{"compound": "Na2TaNbO6", "space_group": "R3", "system": "-1.5% biaxial strain in the (0001) plane", "method": "HSE06@PBE", "calculated band gap [eV]": 4.71}
{"compound": "Co3PdSi4", "space_group": "R3", "method": "GGA-PBE", "atomic volume [Å³ per atom]": 11.7}